DFT results

Task: estimate the transition-state theory on optB88-vdW//r2SCAN+rVV10 result for the reaction O-[C8H11O2Si]* + HfCl4 → O-HfCl3* + [C8H11O2Si]Cl at a full inhibitor layer of trimethoxy(phenyl)silane (bound by SiPh(OMe)3 + H* → SiC8H11O2* + CH4O; 2.1 per nm²), less one molecule per cell, on amorphous SiO2 with 4.1 OH per nm² (1.45 nm² cell, gas at 10 Pa) (remark: not checked against measurements; one patch of a glass that a learned potential made; the reference layer relaxed to a lower form; the slab has a lower form; with estimated vibrations).
Answer: lg(k/s⁻¹) for the reaction starting from the adsorbed state, 250 °C -9.5